{"formula": "BaSr4N2Se2", "sg": "C2/m", "xc": "HSE", "S-wave velocity of the polycrystalline material [km/s]": 2.126, "θD^el [K]": 234.8}
{"formula": "Pb3Sn2Se4Te", "sg": "R3m", "xc": "DFT-LDA", "ΔHf [eV/atom]": -0.4}
{"formula": "Zn4SSe2Te", "sg": "P4/mmm", "xc": "GGA-PBEsol", "ΔHf [eV/atom]": -0.4}
{"formula": "thortveitite-type scandium digermanate", "case": "(100) plane strained biaxially by +0.75%", "xc": "HSE06+BSE", "exciton binding energy (lowest direct state) [eV]": 0.933, "optical gap (lowest bright exciton) [eV]": 5.445, "index of refraction at 589 nm (excitons included)": 1.954, "lab value": "unstrained Sc2Ge2O7 (C2/m): refractive index = 1.847"}
{"formula": "Mo4Ru3Al", "sg": "P4/mmm", "xc": "r²SCAN", "volume per atom [Å³/atom]": 15}
{"formula": "scandium orthoaluminate", "sg": "P21/m", "case": "(100) plane strained biaxially by +1.5%", "xc": "MACE-MPA-0 (machine-learned potential)", "strain-induced change in total energy [meV per atom]": 4.113, "average in-plane normal stress (+ tensile, − compressive) [GPa]": 3.576}
{"formula": "AgNi2Cu3", "sg": "P6/mmm", "xc": "AM05", "ΔHf [eV/atom]": 0.2}
{"formula": "AgCu2Zn4", "sg": "I4/mmm", "case": "at the lattice parameters of MgCu2Zn4", "xc": "HSE", "calculated bandgap energy [eV]": 0.0}
{"formula": "LuPt", "sg": "Cmcm", "xc": "SevenNet-l3i5 (machine-learned potential)", "volume per atom [Å³/atom]": 21}
{"formula": "MgSb2", "sg": "Pna21", "xc": "r²SCAN", "volume per atom [Å³/atom]": 36}
{"formula": "Cu3Sc", "sg": "I4/mmm", "xc": "DFT-LDA", "volume per atom [Å³/atom]": 13}
{"formula": "LiOsF6", "sg": "R-3", "xc": "HSE", "remark": "without LO-TO splitting", "ω_max(Γ) [cm^-1]": 712}
{"formula": "InAl4PAs4", "sg": "R3m", "case": "+1.5% uniaxial deformation along [0001], cell otherwise fixed", "xc": "GGA-PBEsol", "remark": "doubtful", "total (electronic + ionic) dielectric constant": 12}
{"formula": "K2CdBr4", "sg": "C2/m", "xc": "LAK", "remark": "doubtful: it includes the strain energy of another functional's geometry", "ΔHf [eV/atom]": -1.7}
{"formula": "ZrInAl2", "sg": "P4/mmm", "xc": "r²SCAN", "a-axis length [Å]": 4.261, "cell length c [Å]": 4.130, "ρ [g cm⁻³]": 5.759, "mean nearest-neighbour (NN) spacing [Å]": 2.967}
{"formula": "ordered Hf0.75Ti0.25O2", "sg": "C2/m", "case": "(001) plane strained biaxially by -1.6%", "xc": "r2SCAN+D3(BJ)", "softest optical mode frequency at q = 0 (negative if unstable) [cm^-1]": 74.42, "average electronic part of the relative permittivity": 4.942, "direction-averaged n(0)": 2.223}
{"formula": "Sc2SbBi", "sg": "P63/mmc", "case": "(0001) plane strained biaxially by +1%", "xc": "BEEF-vdW", "electronic density of states near the Fermi level (within about 0.2 eV) [states/eV per atom]": 0.232, "strain-induced change in total energy [meV per atom]": 1.467, "average in-plane normal stress (+ tensile, − compressive) [GPa]": 0.853}
{"formula": "ordered CdS0.2Se0.8", "sg": "R3m", "xc": "r²SCAN", "ΔHf [eV/atom]": -0.8}
{"formula": "ordered AlAs0.2Sb0.8", "sg": "R3m", "case": "P = 1.5 GPa", "xc": "r²SCAN", "softest optical mode frequency at q = 0 (negative if unstable) [cm^-1]": 40.33}
{"formula": "NaSr2AcTe2Se2", "sg": "P2/m", "case": "+3% uniaxial deformation along [010], cell otherwise fixed", "xc": "DD-r2SCANH", "calculated bandgap energy [eV]": 2.7}
{"formula": "CsRbAu2Te2Se4", "sg": "C2", "xc": "PET-OMat-S (machine-learned potential)", "B0 [GPa]": 10}
{"formula": "Si5C", "sg": "Imm2", "xc": "HSE", "volume per atom [Å³/atom]": 16}
{"formula": "K2TaNb5O16", "sg": "P1", "xc": "r2SCANh", "calculated minimum direct band gap [eV]": 4.260}
{"formula": "VPd", "sg": "P4/mmm", "xc": "GGA-PBEsol", "B0 [GPa]": 223}
{"formula": "2H-YCuO2", "sg": "P63/mmc", "case": "+1.6% uniaxial deformation along [0001], cell otherwise fixed", "xc": "MS-B86bl", "strain-induced change in total energy [meV per atom]": 2.889, "σ (uniaxial, tension positive) [GPa]": 4.302}
{"formula": "CaMg5N2Bi2", "sg": "I4/mmm", "xc": "r²SCAN", "ρ [g cm⁻³]": 5.618, "mean nearest-neighbour (NN) spacing [Å]": 2.404, "a-axis length [Å]": 6.253, "cell length c [Å]": 9.185, "mean Ca–neighbor distance (2 nearest neighbors) [Å]": 2.422, "mean Mg–neighbor distance (2 nearest neighbors) [Å]": 2.206}
{"formula": "TaPt", "sg": "Cmcm", "xc": "HSE12s", "volume per atom [Å³/atom]": 16}
{"formula": "Sr2CN2F2", "sg": "P-3m1", "case": "+1% [1-100] uniaxial strain", "xc": "GGA-PBEsol", "remark": "without LO-TO splitting", "ω_max(Γ) [cm^-1]": 2097}
{"formula": "CuPdZnGa", "sg": "F-43m", "xc": "GGA-PBEsol", "electronic density of states near the Fermi level (within about 0.2 eV) [states/eV per atom]": 0.278, "mean carrier speed at the Fermi energy [10⁵ m/s]": 11.60, "modulus of rigidity (Hill average) [GPa]": 27.35, "E_Hill [GPa]": 77.37, "elastic tensor component C11 [GPa]": 156.0, "elastic tensor component C12 [GPa]": 148.5}
{"formula": "KAgSe", "sg": "P4/nmm", "xc": "r²SCAN", "remark": "without LO-TO splitting", "ω_max(Γ) [cm^-1]": 146}
{"formula": "Sc4Se3STe2", "sg": "C2", "case": "(010) plane strained biaxially by +1%", "xc": "r²SCAN", "maximum first-shell bond length around tellurium [Å]": 2.937, "strain along the (010) plane normal [%]": -0.758}
{"formula": "AuCu2Zn", "sg": "I-4m2", "xc": "r2SCAN+rVV10", "electronic density of states near the Fermi level (within about 0.2 eV) [states/eV per atom]": 0.278, "mean carrier speed at the Fermi energy [10⁵ m/s]": 11.68}